DFT results

compound, system, functional, remark, result
Si vacancy with added 2 H near the interface of amorphous SiO2 on amorphous InGaZnO4, 1.8 angstroms inside the SiO2 (amorphous) from interface 1, hybrid DFT (HSE06), one site in one model; this method missed its lab check, "17O isotropic hyperfine interaction at the main spin-bearing atom, charge state +1 -49.9 MHz"
interstitial carbon near the 4H-SiC(11-20)/SiO2 interface, "0.7 Å into the amorphous SiO2 from interface 2, bonded to 1 C + 1 O at charge +2, bonded to 1 C + 1 O + 1 Si at charge -2", hybrid DFT (HSE06), one site in one model; this method missed its lab check, "17O isotropic hyperfine interaction at the main spin-bearing atom, charge state +1 -34.4 MHz"
O_i near the interfaces of the ZrO2/SiO2/Si(001) stack, "1.5 Å into the amorphous SiO2 from interface 3, the second interface of SiO2 with ZrO2, bonded to 1 O + 1 Si at charge 0, bonded to 2 Si at charge -2", hybrid DFT (HSE06), one site in one model; this method missed its lab check, "17O isotropic hyperfine interaction at the main spin-bearing atom, charge state -1 -74.0 MHz"
O interstitial near the amorphous ZrO2/amorphous Al2O3 interface, "a-Al2O3 side, 0.9 Å from interface 1, nearest neighbors 2 Al and 1 Zr (q = +2), 3 Al (q = -2)", hybrid DFT (HSE06), one site in one model; its depth differs with its charge; this method missed its lab check, "17O isotropic hyperfine interaction at the main spin-bearing atom, charge state -1 -89.0 MHz"